compound	symmetry	system	functional	remark	result
MoFeNi2	#47	-	PBEsol	-	longest distance from Fe to its first shell of neighbours 2.543 Å
FeSb2S4	#62	at 6 GPa	PBEsol	doubtful	longest distance from Fe to its first shell of neighbours 2.302 Å; change in volume -7.481 %
Fe3Co3Pb2C2	Pmmm	+0.5% biaxial strain in the (100) plane	PBEsol	-	longest distance from Fe to its first shell of neighbours 1.946 Å; strain normal to the (100) plane -0.323 %
Fe5Co3PtNi	#38	-	PBEsol	-	longest distance from Fe to its first shell of neighbours 2.629 Å
FeNi2	#65	+1.5% biaxial strain in the (100) plane	PBE	-	longest distance from Fe to its first shell of neighbours 2.571 Å; strain normal to the (100) plane -1.840 %
FeB4	Pnnm	-1.6% biaxial strain in the (100) plane	PBEsol	-	longest distance from Fe to its first shell of neighbours 2.244 Å; strain normal to the (100) plane 1.432 %
TiFeTe4	P2/m	-1% biaxial strain in the (100) plane	rVV10	-	longest distance from Fe to its first shell of neighbours 2.703 Å; strain normal to the (100) plane 1.167 %
FePtNi2	Pmm2	+0.75% uniaxial strain along [100]	PBEsol	-	longest distance from Fe to its first shell of neighbours 2.647 Å; mean transverse strain -0.265 %
FeRuCo2Ni2	Pm	+2% uniaxial strain along [010]	PBE	-	longest distance from Fe to its first shell of neighbours 2.589 Å; mean transverse strain -0.599 %
FeCo2Sn3	#65	-	PBEsol	-	longest distance from Fe to its first shell of neighbours 2.626 Å
FeCo2Ga	#65	-	PBEsol	-	longest distance from Fe to its first shell of neighbours 2.455 Å
MnFe2Co2Ni7	Pmmm	-	PBE	-	longest distance from Fe to its first shell of neighbours 2.530 Å
CuFeV2O7	#5	+1.6% biaxial strain in the (010) plane	PBEsol	-	longest distance from Fe to its first shell of neighbours 2.054 Å; strain normal to the (010) plane -2.004 %
FeNbSe4	#10	at 2 GPa	rev-vdW-DF2	-	longest distance from Fe to its first shell of neighbours 2.457 Å; change in volume -4.557 %
NiFe	Cm	+2% biaxial strain in the (001) plane	PBE	-	longest distance from Fe to its first shell of neighbours 2.625 Å; strain normal to the (001) plane -2.202 %
CoFe	#65	+0.75% uniaxial strain along [001]	PBEsol	-	longest distance from Fe to its first shell of neighbours 2.434 Å; mean transverse strain -0.225 %